DFT results

At the DFT-r2SCAN level, a Sr-for-Hf substitution (Sr_{Hf}) in ferroelectric orthorhombic hafnium oxide (spin-polarized, total moment 0 μB at charge state 0 and 1 μB at charge state -1) (remark: one charge is never the lowest (negative U); this method missed its lab check) shows a transition level above valence band (0/-1) of 0.28 eV and a transition level below conduction band (0/-1) of 4.66 eV.

According to DD-r²SCAN, the Al-Ti pair (Al_{Zr}–Ti_{Hf}) in HZO (HfZrO4) in Pc (ordered phase of the alloy, minimum-energy defect configuration at each q) (remark: the pair may not be bound; not checked against measurements) has a transition level above valence band (-2/-3) of 5.55 eV, a pressure coefficient of the transition level's height above the valence band (-2/-3) of 24 meV/GPa and a pressure coefficient of the transition level's depth below the conduction band (-2/-3) of -11 meV/GPa.

According to DFT-r2SCAN, As on Si's site next to interstitial H in 4H-SiC in P63mc (on the quasi-cubic site of Si, net spin 1 μB at charge +1 and 0 μB at charge 0, in a metastable form at charge 0) (remark: one charge is never the lowest (negative U); this method missed its lab check) has a transition level above valence band (+1/0) of 1.00 eV and a transition level below conduction band (+1/0) of 1.61 eV.